{"formula": "Ru(0001)/a-SiO2/Ru(0001) stack with 1.1 extra O atoms per nm²", "case": "added Nb atom (bonded to 4 O at 1.80 to 1.98 Å; 2.5 Å into the amorphous SiO2 from the electrode's outer plane) at Nb on Si's site (2.5 Å into the amorphous SiO2 from the electrode's outer plane) in a stack", "xc": "PBEsol ΔSCF on r2SCAN geometries", "remark": "atoms' shifts narrowly missed their lab check; one small model of the interface; a final state screened by an electron from the metal, up to 1 eV under the poorly screened one; the oxide's binding energies are probably too high", "difference of the Nb 3d binding energy from that of gaseous NbF5 (the solid's counted from the Fermi level, and the gas's from the vacuum level) [eV]": -11.46}